Computed values

According to r²SCAN, O-doped 4H-SiC (P6₃mc, 3.0×10²¹ cm⁻³, 6.25% of Si sites substituted) (periodic array of neutral dopants, site beside 4 C (quasi-cubic), at the undoped r2SCAN lattice, site symmetry m, no spin-orbit coupling) (remark: not checked against measurements; the structure may be peculiar to so small a cell; another form is close in energy, and other methods may prefer it; one dopant per cell can't show mixed charge states) has a number of free carriers per dopant atom in the host bands of 0.00.
At the TASK on r2SCAN+rVV10 geometries level, 2H-MoTe2 (P63/mmc) with Br on 6.25% of the Te sites (1.6×10²¹ cm⁻³) (bulk layered crystal, periodic array of neutral dopants, at the undoped r2SCAN+rVV10 lattice, site symmetry m, no spin-orbit coupling) (remark: not checked against measurements; another form is close in energy, and other methods may prefer it; one dopant per cell can't show mixed charge states) shows a number of free carriers per dopant atom in the host bands of 0.00.